DFT results

We ran HSE on Ba2Fe11Ge2O22 (#164) and found that its calculated band gap in one spin channel is 3.22 eV.

When Rb2RhO4 (#12) is calculated with r²SCAN, the dNN(Rh–O) is 1.78 angstrom and the dNN(Rb–O) is 2.84 angstrom.

When Yb5Fe4Al17Si6 (#123) is calculated with r²SCAN, the DOS(EF) (with SOC) is 0.53 per eV per atom.

When Y2Pt4Zn5 (#69) is calculated with r²SCAN, the imaginary dielectric function ε2 (interband only) at 0.5 eV is 93, the imaginary dielectric function ε2 (interband only) at 0.75 eV is 44, the imaginary dielectric function ε2 (interband only) at 1 eV is 29, the imaginary dielectric function ε2 (interband only) at 1.25 eV is 21, the imaginary dielectric function ε2 (interband only) at 1.5 eV is 25 and the imaginary dielectric function ε2 (interband only) at 2 eV is 15.

We ran r²SCAN on YNi3Cu9 (#12) and found that its mean Y Bader volume is 14.2 Å³, its mean Ni Bader volume is 12.1 Å³ and its mean Cu Bader volume is 12.5 Å³.

When Ca2FeAuN (#123) is calculated with r²SCAN, the DOS(EF) (with SOC) is 0.74 per eV per atom.

When Sr2Al(CO3)F5 (#14) is calculated with HSE, the calculated smallest valence-to-conduction band separation at the same k-point is 7.57 eV and the calculated Eg^SOC is 7.57 eV.

When LaZnGeBr (#166) is calculated with r²SCAN+rVV10, the mean La Bader volume is 22.8 Å³, the mean Zn Bader volume is 17.1 Å³, the mean Ge Bader volume is 26.8 Å³ and the mean Br Bader volume is 39.3 Å³.